Pt3Ni3Cd2 in Pmmm, No. 47 by HSE06 hybrid DFT => E_form -0.29 eV per atom
Pb3SrTa2S9 in P-3m1, No. 164 by MACE-MPA-0 (machine-learned potential) => E_form -0.75 eV per atom
VSi4C4Sn in Cm by SevenNet-0 (machine-learned potential) => E_form 0.09 eV per atom
UPd2Ge2 in I4/mmm, No. 139 by BEEF-vdW (remark: not the ground state) => E_form -0.47 eV per atom
Gd3Si2 in P4/mbm, No. 127 by GGA-PBEsol => E_form -0.75 eV per atom
Sr4Hg5La in P4/mmm by GGA-PBEsol => E_form -0.58 eV per atom
Sc2Ge2O5 in P-3m1 by rev-vdW-DF2 => E_form -2.34 eV per atom
Pt6Ga8Si in R-3 by r2SCAN+rVV10 => E_form -0.61 eV per atom
Li3Ba2SrAsSb2 in Amm2, No. 38 by PET-OMat-S (machine-learned potential) => E_form -0.89 eV per atom
TaW2Se4Te2 in P3m1, No. 156 by r2SCAN meta-GGA (remark: doubtful: it includes the strain energy of another functional's geometry) => E_form -0.46 eV per atom
CrGaF6 in P-3, No. 147 by vdW-DF2 (remark: doubtful: it includes the strain energy of another functional's geometry) => E_form -2.82 eV per atom
Co3Ni in P4/mmm, No. 123 by HSE06 hybrid DFT (remark: doubtful: it includes the strain energy of another functional's geometry) => E_form -0.10 eV per atom
SrHfFe4Ge4 in C2/m, No. 12 by SCAN (remark: doubtful: it includes the strain energy of another functional's geometry) => E_form -0.29 eV per atom
NaLi2InF6 in R3, No. 146 by GGA-PBEsol => E_form -2.75 eV per atom
Na2CAs2 in I4/mmm, No. 139 by GGA-PBEsol => E_form 0.29 eV per atom
ordered Ca2IrPtAl0.5Ga0.5 in C2, No. 5 by r2SCAN meta-GGA (remark: doubtful: it includes the strain energy of another functional's geometry) => E_form -0.86 eV per atom
Ir2Pb in Pnma, No. 62 by GGA-PBEsol => E_form 0.55 eV per atom
Zr5IrGa2 in I4/mmm, No. 139 by GGA-PBEsol => E_form -0.48 eV per atom
Ga4NP2As in P3m1, No. 156 by WC => E_form -0.25 eV per atom
ZrSi5C3Ge3 in P3m1, No. 156 by PET-MAD-S 1.6 (machine-learned potential) => E_form 0.19 eV per atom
HfAg in P4/nmm, No. 129 by RPA@r2SCAN (remark: doubtful: it includes the strain energy of another functional's geometry) => E_form -0.09 eV per atom
PbSrAsBr in R3m by RPA@r2SCAN => E_form -1.30 eV per atom
Ba5Bi2OSe in P4/mmm, No. 123 by r2SCAN meta-GGA => E_form -1.82 eV per atom
MoWSi4 in P4/nmm by vdW-DF-cx (remark: doubtful: it includes the strain energy of another functional's geometry) => E_form -0.46 eV per atom
Ta2V2CrRh in P-1, No. 2 by HSE06 hybrid DFT (remark: doubtful: it includes the strain energy of another functional's geometry) => E_form -0.07 eV per atom
LiGaGeO4 in I-4 by RPA@r2SCAN (remark: doubtful: it includes the strain energy of another functional's geometry) => E_form -2.07 eV per atom
TaPt4SSe9 in P3m1, No. 156 by PET-MAD-S 1.6 (machine-learned potential) (remark: doubtful: it includes the strain energy of another functional's geometry) => E_form -0.56 eV per atom
Lu4NO3 in Pm-3m, No. 221 by HSE06 hybrid DFT => E_form -2.51 eV per atom
NaFe2Sb2 in I4/mmm, No. 139 by PET-OMat-S (machine-learned potential) => E_form -0.01 eV per atom
Cd7SSe4Te2 in R-3m, No. 166 by GGA-PBEsol => E_form -0.40 eV per atom
Al4SnSe8 in R3m, No. 160 by PET-MAD-S 1.6 (machine-learned potential) => E_form -0.83 eV per atom
Ag2AlH5 in P4/mmm, No. 123 by r2SCAN meta-GGA => E_form 0.45 eV per atom